Relaxed structures from a DFT study of interstitial Zr at the perfect screw dislocation in Si (Fd-3m)

They can include metastable forms and reference structures, such as a clean host or a free molecule. Learned potentials proposed many of the starting structures, and made any amorphous part.

The defect in the dipole's cell (Si576Zr, charge +1, net moment 1 μB), relaxed in r2SCAN:
577
Lattice="20.3435 -18.8596 1.9249 19.8426 18.8596 -1.9245 0 0 15.3992" pbc="T T T"
Si 28.888 9.823 -0.944
Si 13.285 8.955 -0.693
Si 26.655 9.079 -0.724
Si 13.28 6.601 -0.629
Si 15.505 9.761 -0.558
Si 24.414 13.009 -0.57
Si 17.766 5.87 -0.463
Si 24.437 5.929 -0.525
Si 19.977 9.036 -0.493
Si 22.197 9.844 -0.531
Si 15.511 12.119 -0.525
Si 22.192 12.202 -0.481
Si 19.983 6.68 -0.449
Si 17.727 12.931 -0.447
Si 17.792 3.517 -0.321
Si 17.714 15.287 -0.302
Si 19.923 16.107 -0.287
Si 13.57 -0.453 0.048
Si 15.735 0.36 -0.031
Si 39.066 0.392 0.008
Si 19.854 18.458 -0.045
Si 5.601 0.442 0.082
Si 28.79 0.556 0.329
Si 24.639 -3.504 0.386
Si 13.501 -2.811 0.359
Si 5.487 2.786 0.358
Si 34.526 3.489 0.404
Si 26.86 -2.692 0.523
Si 32.307 2.674 0.533
Si 11.317 -3.7 0.646
Si 7.719 3.507 0.607
Si 11.305 -6.018 0.723
Si 7.71 5.882 0.7
Si 29.14 -6.672 0.83
Si 30.004 6.704 0.88
Si 30.016 9.056 0.942
Si 9.925 6.648 1.046
Si 9.924 9.011 0.963
Si 9.053 -6.679 1.05
Si 31.356 -5.905 1.177
Si 27.757 6.018 1.188
Si 12.16 9.753 1.184
Si 25.546 9.852 1.248
Si 31.349 -3.528 1.29
Si 12.203 2.675 1.348
Si 27.739 3.699 1.269
Si 14.413 5.833 1.34
Si 25.546 12.216 1.307
Si 6.766 -2.663 1.381
Si 16.634 6.636 1.435
Si 23.323 6.709 1.411
Si 16.631 8.992 1.382
Si 23.319 9.065 1.377
Si 18.85 9.801 1.43
Si 14.378 12.904 1.38
Si 4.549 -3.487 1.504
Si 33.569 -2.783 1.548
Si 25.559 2.799 1.539
Si 14.426 3.478 1.489
Si 21.105 5.902 1.484
Si 18.844 12.157 1.472
Si 21.061 12.967 1.466
Si 10.286 -0.549 1.603
Si 18.916 2.733 1.637
Si 21.126 3.546 1.617
Si 21.036 15.32 1.608
Si 33.489 -0.435 1.8
Si 25.498 0.438 1.843
Si 23.334 -0.381 1.916
Si 2.201 0.418 1.907
Si 12.405 0.353 1.883
Si 18.987 0.384 1.902
Si 35.712 0.371 1.916
Si 16.781 -0.432 1.953
Si 6.678 -0.339 2.029
Si 19.16 -16.117 2.186
Si 21.371 -15.303 2.204
Si 21.273 -3.54 2.202
Si 16.826 -2.784 2.182
Si 23.482 -2.724 2.245
Si 21.348 -12.948 2.335
Si 19.086 -6.698 2.336
Si 21.304 -5.894 2.344
Si 14.616 -3.586 2.289
Si 35.658 2.713 2.275
Si 4.362 3.574 2.284
Si 16.884 -12.213 2.38
Si 23.567 -12.147 2.407
Si 16.875 -9.855 2.428
Si 23.564 -9.79 2.437
Si 19.097 -9.054 2.382
Si 14.63 -5.939 2.422
Si 14.66 -13.01 2.478
Si 25.786 -6.629 2.506
Si 10.154 -2.771 2.514
Si 12.412 -9.078 2.634
Si 25.784 -8.985 2.572
Si 12.415 -6.732 2.637
Si 28.032 -3.496 2.569
Si 31.147 3.494 2.579
Si 28.023 -5.864 2.693
Si 8.813 2.866 2.653
Si 31.15 5.859 2.714
Si 28.792 0.567 2.837
Si 8.712 0.561 2.932
Si 28.888 9.843 2.918
Si 7.934 -5.863 3.042
Si 11.058 5.844 3.038
Si 32.506 -6.755 3.098
Si 28.9 2.874 3.104
Si 7.947 -3.495 3.159
Si 30.236 -2.776 3.233
Si 11.061 3.479 3.181
Si 13.286 6.619 3.222
Si 26.658 6.723 3.173
Si 13.283 8.977 3.151
Si 26.66 9.08 3.156
Si 24.436 5.936 3.335
Si 15.507 9.764 3.289
Si 22.193 9.837 3.316
Si 15.508 12.119 3.308
Si 24.41 12.999 3.269
Si 34.719 -3.599 3.439
Si 17.759 5.862 3.383
Si 19.977 6.674 3.397
Si 19.973 9.03 3.354
Si 22.189 12.194 3.365
Si 17.723 12.933 3.403
Si 3.401 -2.718 3.485
Si 15.564 2.694 3.472
Si 17.78 3.507 3.523
Si 24.45 3.582 3.461
Si 17.707 15.289 3.536
Si 36.929 -2.783 3.556
Si 22.242 2.768 3.565
Si 19.914 16.108 3.564
Si 26.757 -0.337 3.721
Si 3.244 -0.378 3.821
Si 36.887 -0.429 3.785
Si 15.606 0.353 3.828
Si 22.289 0.418 3.829
Si 32.489 0.367 3.845
Si 39.091 0.388 3.836
Si 19.842 18.459 3.829
Si 13.38 -0.459 3.93
Si 20.099 -0.403 3.856
Si 5.409 0.437 3.898
Si 22.496 -16.093 4.102
Si 18.033 -15.339 4.145
Si 17.943 -3.57 4.12
Si 20.15 -2.755 4.094
Si 30.377 -0.555 4.143
Si 24.625 -3.491 4.23
Si 13.489 -2.802 4.209
Si 5.472 2.794 4.209
Si 18.008 -12.983 4.283
Si 24.687 -12.932 4.334
Si 20.228 -12.178 4.269
Si 20.219 -9.821 4.308
Si 22.441 -9.018 4.347
Si 15.753 -6.724 4.334
Si 22.433 -6.66 4.293
Si 17.97 -5.924 4.255
Si 26.842 -2.667 4.344
Si 34.517 3.492 4.262
Si 13.537 -12.233 4.449
Si 15.756 -9.08 4.369
Si 24.654 -5.853 4.385
Si 32.295 2.687 4.409
Si 26.909 -12.153 4.503
Si 13.537 -9.881 4.51
Si 26.907 -9.799 4.513
Si 11.257 -3.522 4.461
Si 7.657 3.682 4.493
Si 11.264 -5.895 4.561
Si 7.668 6 4.565
Si 29.142 -6.694 4.681
Si 30.017 6.658 4.706
Si 29.137 -9.051 4.758
Si 9.927 9.016 4.814
Si 30.018 9.021 4.777
Si 9.048 -6.656 4.913
Si 9.921 6.659 4.891
Si 31.395 -6.036 5.009
Si 27.802 5.89 5.049
Si 31.395 -3.717 5.098
Si 27.809 3.515 5.149
Si 12.165 9.742 5.052
Si 25.529 9.876 5.098
Si 6.774 -2.695 5.202
Si 12.213 2.646 5.225
Si 14.41 5.824 5.189
Si 16.632 8.987 5.228
Si 23.312 9.068 5.229
Si 25.531 12.229 5.161
Si 14.389 12.873 5.232
Si 4.554 -3.503 5.341
Si 33.577 -2.812 5.346
Si 14.433 3.463 5.343
Si 21.096 5.906 5.333
Si 16.633 6.63 5.285
Si 23.313 6.711 5.263
Si 18.851 9.799 5.279
Si 18.848 12.157 5.318
Si 21.066 12.969 5.313
Si 25.575 2.793 5.386
Si 8.691 0.531 5.451
Si 18.906 2.734 5.483
Si 21.115 3.551 5.464
Si 21.045 15.326 5.451
Si 33.676 -0.457 5.657
Si 6.572 -0.372 5.732
Si 18.967 0.383 5.728
Si 25.678 0.451 5.662
Si 16.778 -0.436 5.756
Si 23.455 -0.372 5.759
Si 2.204 0.415 5.806
Si 35.835 0.366 5.764
Si 12.301 0.322 5.877
Si 19.167 -16.122 6.029
Si 21.379 -15.313 6.05
Si 21.268 -3.533 6.05
Si 16.822 -2.785 6.024
Si 14.612 -3.593 6.135
Si 23.477 -2.718 6.09
Si 35.676 2.706 6.115
Si 4.358 3.572 6.14
Si 21.353 -12.958 6.182
Si 16.882 -12.21 6.232
Si 19.096 -9.051 6.233
Si 19.087 -6.695 6.189
Si 21.306 -5.889 6.194
Si 14.66 -13.01 6.335
Si 23.572 -12.157 6.256
Si 16.875 -9.853 6.279
Si 23.562 -9.801 6.286
Si 25.778 -6.659 6.346
Si 14.63 -5.947 6.263
Si 25.789 -9.021 6.415
Si 12.406 -6.728 6.437
Si 27.991 -3.509 6.379
Si 8.821 2.752 6.36
Si 12.406 -9.085 6.453
Si 28.002 -5.876 6.531
Si 10.163 -2.88 6.508
Si 31.123 3.484 6.462
Si 31.135 5.856 6.573
Si 30.361 -0.599 6.67
Si 10.267 -0.576 6.783
Si 28.888 9.821 6.753
Si 7.916 -5.855 6.902
Si 30.234 -2.905 6.941
Si 11.041 5.839 6.882
Si 32.513 -6.771 6.976
Si 7.915 -3.492 7.039
Si 11.029 3.473 7.003
Si 26.651 6.728 6.971
Si 13.286 8.949 7.002
Si 26.655 9.077 6.976
Si 28.915 2.753 7.095
Si 13.28 6.597 7.07
Si 15.508 9.751 7.137
Si 24.412 13.01 7.131
Si 34.754 -3.632 7.209
Si 17.764 5.871 7.237
Si 24.437 5.929 7.175
Si 19.975 9.036 7.207
Si 22.195 9.844 7.169
Si 15.516 12.105 7.162
Si 22.191 12.202 7.218
Si 3.418 -2.72 7.327
Si 15.581 2.702 7.331
Si 24.446 3.575 7.304
Si 19.982 6.68 7.252
Si 17.728 12.924 7.254
Si 36.944 -2.783 7.413
Si 22.235 2.767 7.404
Si 17.791 3.518 7.379
Si 17.715 15.28 7.389
Si 19.923 16.103 7.411
Si 32.406 0.33 7.519
Si 22.284 0.414 7.635
Si 13.57 -0.453 7.748
Si 3.376 -0.377 7.681
Si 20.078 -0.404 7.683
Si 26.66 -0.356 7.704
Si 36.891 -0.432 7.67
Si 15.735 0.362 7.67
Si 39.077 0.391 7.707
Si 19.859 18.455 7.655
Si 5.599 0.441 7.781
Si 20.148 -2.754 7.944
Si 22.489 -16.092 7.964
Si 18.043 -15.337 7.989
Si 17.938 -3.565 7.97
Si 28.793 0.523 7.998
Si 18.012 -12.983 8.129
Si 20.23 -12.18 8.114
Si 22.427 -6.669 8.142
Si 17.963 -5.921 8.104
Si 24.594 -3.515 8.064
Si 13.502 -2.811 8.059
Si 5.486 2.784 8.058
Si 34.529 3.476 8.098
Si 24.687 -12.934 8.193
Si 20.218 -9.825 8.155
Si 15.75 -9.079 8.219
Si 22.438 -9.024 8.194
Si 15.744 -6.723 8.185
Si 24.647 -5.872 8.228
Si 26.794 -2.69 8.168
Si 32.314 2.647 8.239
Si 13.524 -12.226 8.3
Si 11.318 -3.7 8.346
Si 7.718 3.505 8.306
Si 26.902 -12.138 8.401
Si 13.522 -9.861 8.357
Si 26.901 -9.789 8.39
Si 11.305 -6.018 8.423
Si 7.708 5.878 8.4
Si 29.132 -6.689 8.52
Si 29.137 -9.051 8.609
Si 30.01 6.68 8.558
Si 30.019 9.039 8.63
Si 9.053 -6.681 8.75
Si 9.923 6.643 8.746
Si 9.92 9.005 8.664
Si 31.372 -5.988 8.861
Si 31.327 -3.653 8.948
Si 27.763 6.005 8.883
Si 12.162 9.733 8.887
Si 25.545 9.852 8.947
Si 12.203 2.676 9.048
Si 27.747 3.684 8.957
Si 14.411 5.838 9.043
Si 25.545 12.216 9.006
Si 33.635 -2.932 9.118
Si 6.763 -2.662 9.082
Si 16.633 6.638 9.137
Si 23.323 6.708 9.111
Si 16.63 8.993 9.084
Si 23.319 9.065 9.077
Si 18.849 9.8 9.131
Si 14.387 12.861 9.075
Si 4.546 -3.486 9.204
Si 25.561 2.798 9.235
Si 14.425 3.481 9.191
Si 21.105 5.902 9.184
Si 18.845 12.155 9.174
Si 21.06 12.966 9.167
Si 10.285 -0.549 9.303
Si 18.915 2.733 9.337
Si 21.126 3.546 9.317
Si 21.035 15.32 9.308
Si 33.559 -0.286 9.467
Si 25.498 0.441 9.545
Si 23.334 -0.382 9.616
Si 2.204 0.416 9.607
Si 12.405 0.353 9.583
Si 18.987 0.384 9.603
Si 35.785 0.405 9.617
Si 16.781 -0.433 9.653
Si 6.677 -0.338 9.729
Si 19.158 -16.117 9.886
Si 21.37 -15.305 9.904
Si 21.269 -3.541 9.903
Si 16.829 -2.785 9.883
Si 23.478 -2.725 9.944
Si 21.346 -12.951 10.034
Si 19.085 -6.7 10.036
Si 21.303 -5.895 10.044
Si 14.617 -3.588 9.99
Si 35.666 2.739 9.979
Si 4.361 3.572 9.984
Si 16.882 -12.216 10.079
Si 23.564 -12.152 10.106
Si 16.873 -9.858 10.127
Si 23.557 -9.796 10.135
Si 19.096 -9.056 10.081
Si 14.63 -5.942 10.121
Si 14.657 -13.02 10.175
Si 25.773 -6.644 10.199
Si 27.894 -3.514 10.194
Si 10.153 -2.771 10.213
Si 12.412 -9.086 10.329
Si 25.776 -8.997 10.269
Si 12.415 -6.738 10.334
Si 31.131 3.502 10.267
Si 28.007 -5.882 10.38
Si 8.812 2.866 10.354
Si 31.144 5.866 10.413
Si 28.797 0.551 10.537
Si 8.711 0.561 10.632
Si 28.89 9.836 10.609
Si 7.934 -5.863 10.741
Si 11.058 5.845 10.74
Si 32.513 -6.781 10.8
Si 28.893 2.866 10.803
Si 7.946 -3.495 10.857
Si 30.063 -2.966 10.873
Si 11.061 3.479 10.881
Si 13.284 6.623 10.928
Si 26.661 6.719 10.867
Si 13.281 8.984 10.864
Si 26.662 9.077 10.852
Si 24.439 5.934 11.034
Si 15.508 9.764 10.995
Si 22.193 9.837 11.016
Si 15.51 12.12 11.022
Si 24.41 13 10.969
Si 34.79 -3.661 11.131
Zr 32.415 -1.981 11.149
Si 17.758 5.864 11.085
Si 19.977 6.674 11.098
Si 19.973 9.03 11.055
Si 22.19 12.194 11.065
Si 17.725 12.934 11.105
Si 3.399 -2.718 11.186
Si 15.564 2.694 11.172
Si 17.78 3.509 11.224
Si 24.453 3.58 11.16
Si 17.713 15.29 11.247
Si 36.957 -2.779 11.261
Si 22.244 2.767 11.263
Si 19.919 16.109 11.27
Si 26.756 -0.34 11.423
Si 3.245 -0.378 11.523
Si 36.905 -0.429 11.494
Si 15.605 0.353 11.528
Si 22.292 0.417 11.531
Si 39.105 0.39 11.54
Si 32.58 0.646 11.507
Si 19.845 18.459 11.536
Si 13.38 -0.46 11.63
Si 20.102 -0.403 11.556
Si 5.409 0.437 11.6
Si 22.495 -16.094 11.802
Si 18.043 -15.323 11.848
Si 17.948 -3.57 11.823
Si 20.158 -2.754 11.8
Si 24.621 -3.492 11.932
Si 13.489 -2.803 11.908
Si 5.473 2.795 11.91
Si 18.014 -12.97 11.983
Si 24.683 -12.936 12.034
Si 20.234 -12.171 11.969
Si 20.222 -9.816 12.008
Si 22.444 -9.016 12.047
Si 15.753 -6.723 12.033
Si 22.435 -6.658 11.993
Si 17.972 -5.923 11.955
Si 26.836 -2.664 12.049
Si 30.416 -0.366 11.96
Si 34.528 3.53 11.973
Si 13.537 -12.235 12.147
Si 15.756 -9.08 12.068
Si 24.658 -5.854 12.084
Si 26.906 -12.16 12.203
Si 13.536 -9.882 12.208
Si 26.898 -9.808 12.212
Si 11.257 -3.524 12.16
Si 32.26 2.858 12.173
Si 7.658 3.683 12.193
Si 11.264 -5.897 12.258
Si 7.668 6.002 12.266
Si 29.121 -6.707 12.378
Si 30.014 6.667 12.408
Si 29.125 -9.063 12.457
Si 9.925 9.02 12.515
Si 30.016 9.028 12.475
Si 9.049 -6.662 12.608
Si 9.921 6.662 12.591
Si 31.38 -6.091 12.71
Si 27.801 5.893 12.748
Si 31.269 -3.798 12.812
Si 27.804 3.519 12.847
Si 12.158 9.76 12.764
Si 25.531 9.874 12.795
Si 6.774 -2.695 12.901
Si 12.213 2.646 12.925
Si 14.41 5.825 12.891
Si 16.632 8.99 12.935
Si 23.314 9.067 12.928
Si 25.532 12.227 12.859
Si 14.384 12.888 12.94
Si 4.554 -3.503 13.041
Si 14.434 3.463 13.044
Si 21.098 5.905 13.032
Si 16.633 6.632 12.988
Si 23.314 6.71 12.961
Si 18.852 9.801 12.98
Si 18.849 12.159 13.021
Si 21.068 12.97 13.014
Si 25.576 2.79 13.088
Si 33.696 -2.868 13.157
Si 8.692 0.531 13.152
Si 18.907 2.734 13.182
Si 21.117 3.55 13.163
Si 21.049 15.326 13.155
Si 6.573 -0.372 13.433
Si 33.676 -0.42 13.35
Si 18.968 0.383 13.428
Si 25.687 0.447 13.37
Si 16.779 -0.437 13.455
Si 23.462 -0.372 13.461
Si 2.206 0.417 13.509
Si 35.841 0.38 13.455
Si 12.301 0.322 13.576
Si 19.171 -16.119 13.731
Si 16.822 -2.786 13.723
Si 21.382 -15.311 13.751
Si 14.612 -3.593 13.834
Si 21.284 -3.529 13.757
Si 23.499 -2.715 13.806
Si 35.675 2.721 13.821
Si 4.36 3.575 13.841
Si 21.355 -12.955 13.883
Si 16.893 -12.193 13.933
Si 19.102 -9.043 13.934
Si 19.093 -6.689 13.89
Si 21.313 -5.884 13.896
Si 14.669 -12.977 14.043
Si 23.574 -12.154 13.957
Si 16.881 -9.839 13.98
Si 23.564 -9.797 13.986
Si 25.783 -6.653 14.049
Si 14.63 -5.946 13.962
Si 25.791 -9.017 14.116
Si 12.406 -6.726 14.136
Si 28.002 -3.501 14.087
Si 8.822 2.753 14.06
Si 12.405 -9.083 14.152
Si 28.009 -5.869 14.235
Si 10.163 -2.882 14.206
Si 31.09 3.563 14.209
Si 31.129 5.914 14.296
Si 30.387 -0.533 14.418
Si 10.267 -0.577 14.482
Si 7.917 -5.859 14.599
Si 11.041 5.841 14.582
Si 32.502 -6.744 14.706
Si 7.916 -3.494 14.736
Si 30.239 -2.852 14.656
Si 11.029 3.474 14.703
Si 26.65 6.731 14.671
Si 28.898 2.776 14.802
Si 3.421 -2.719 15.028
Si 15.582 2.7 15.029
Si 24.447 3.574 15.005
Si 34.757 -3.619 15.085
Si 36.951 -2.771 15.117
Si 22.236 2.767 15.104
Si 32.423 0.356 15.247
Si 22.285 0.414 15.334
Si 3.378 -0.376 15.382
Si 20.079 -0.403 15.382
Si 26.676 -0.363 15.412
Si 36.872 -0.422 15.381
Si 20.151 -2.753 15.645
Si 22.492 -16.089 15.664
Si 18.047 -15.331 15.689
Si 17.94 -3.563 15.67
Si 18.016 -12.977 15.829
Si 20.234 -12.175 15.815
Si 22.436 -6.662 15.844
Si 17.966 -5.917 15.804
Si 24.69 -12.929 15.894
Si 20.223 -9.82 15.856
Si 15.754 -9.071 15.921
Si 22.444 -9.018 15.896
Si 15.746 -6.716 15.885
Si 24.659 -5.862 15.934
Si 13.528 -12.204 16.008
Si 26.905 -12.13 16.102
Si 13.525 -9.845 16.059
Si 26.907 -9.779 16.091
Si 29.143 -9.037 16.31
